First-principles data

Within N12, Pd substituting for Ru in NbRu2Al in Fm-3m (1 in 16) is found to have a substitution energy of 0.96 eV.
A Si-on-As substitution (SiAs) (next to 6 Nb) in AsCNbTa in P6̄m2, hexagonal (on 1 of 8 sublattice sites) was studied in SevenNet-0 (machine-learned potential), where its substitution energy equals 0.34 eV.
N substituting for O (site 1 of 2) in SrZnO2 in Pna21 (1 in 16) was studied in PBEsol+D3(BJ) (remark: doubtful: it includes the strain energy of another functional's geometry), where its substitution energy equals 4.70 eV.
Within PET-OMat-S (machine-learned potential), a Cd-on-In substitution (CdIn) (site 1 of 7) in As₂In₇Sb₅ in P1, triclinic (on 1 of 14 sublattice sites) is found to have a substitution energy of 0.44 eV.
A Se-on-As substitution (SeAs) in AsGaInP in P222₁, orthorhombic (on 1 of 8 sublattice sites) was studied in optB88-vdW (remark: doubtful: it includes the strain energy of another functional's geometry), where its substitution energy equals 0.08 eV.
Within PET-OMat-S (machine-learned potential), an I-on-Se substitution (ISe) in BiSc₄SeTe₂ in P2/m, monoclinic (on 1 of 4 sublattice sites) is found to have a substitution energy of 1.94 eV.
Pb substituting for Ag in AgHg2AlS4 in I-42m (1 in 5) was studied in hybrid DFT (HSE06) (remark: doubtful: it includes the strain energy of another functional's geometry), where its substitution energy equals 1.14 eV.
Hf substituting for Ti in TiMoAuAl in Pmmm (1 in 8) was studied in hybrid DFT (HSE06), where its substitution energy equals 0.32 eV.
Within PET-OMAD-S (machine-learned potential), a Ru-on-Ti substitution (RuTi) in B11 AuTi (on 1 of 16 sublattice sites) is found to have a substitution energy of 1.00 eV.
An Ir-on-vanadium substitution (Ir_V) in B2 RuV (on 1 of 16 sublattice sites) was studied in SCAN+rVV10 (remark: doubtful: it includes the strain energy of another functional's geometry), where its substitution energy equals -0.17 eV.
Within WC, a Sb-on-As substitution (SbAs) in AsCa₂NZn in P4/mmm, tetragonal (on 1 of 6 sublattice sites) (remark: doubtful: it includes the strain energy of another functional's geometry) is found to have a substitution energy of 0.39 eV.
A Si-on-Ga substitution (SiGa) (site 1 of 4) in AlAs₂Ga₄P₃ in R3m, rhombohedral (on 1 of 16 sublattice sites) was studied in DFT (r2SCAN), where its substitution energy equals 1.67 eV.